AM05 gives FeCoB2 (Amm2, orthorhombic) a net magnetic moment of 0.18 μB/atom.

DFT (LDA) gives TiNi2Si6 (P-3m1, trigonal) (-3% (0001) biaxial strain, out-of-plane dimension fixed) a density of states within about 0.2 eV of the Fermi level of 0.362 states/eV per atom.

DFT-r2SCAN predicts that Li2MgBr4 (Cmmm) (+0.8% uniaxial strain along [010]) has a volume of 23.5 Å³/atom.

DFT-HSE06 predicts that PbCd2S3 (P3m1) (on the lattice of PbCd2Se3) has a theoretical smallest direct gap of 1.856 eV.